[r²SCAN] Ir1 Pd1 Pt2 Si4 [Pm, no. 6], +1% isotropic strain within the (010) plane: V/N = 14.9 Å3/atom